Calculations on YMg2Rh4Sn (space group R-3m) with r²SCAN yield a G of 66.4 GPa, an elastic modulus of 172 GPa, a transverse contraction ratio of 0.29, a density of 8.43 g/cm^3, a bulk modulus of elasticity of 139 GPa and a universal elastic anisotropy (A_U) of 0.02.

Calculations on Sc2HfZrN4 (space group P2/m) with r²SCAN yield a G of 179 GPa, an elastic modulus of 430 GPa, a transverse contraction ratio of 0.20, a density of 7.45 g/cm^3, a bulk modulus of elasticity of 240 GPa and a universal elastic anisotropy (A_U) of 0.01.

Calculations on CaSc2AlO (space group P4/mmm) with r²SCAN yield a G of 63.7 GPa, an elastic modulus of 154 GPa, a transverse contraction ratio of 0.21, a density of 3.14 g/cm^3, a bulk modulus of elasticity of 87.5 GPa and a universal elastic anisotropy (A_U) of 0.20.

With r²SCAN, we obtain for Y6AuSe5 (space group C2/m) a G of 43.8 GPa, an elastic modulus of 109 GPa, a transverse contraction ratio of 0.25, a density of 6.35 g/cm^3, a bulk modulus of elasticity of 71.5 GPa and a universal elastic anisotropy (A_U) of 0.96.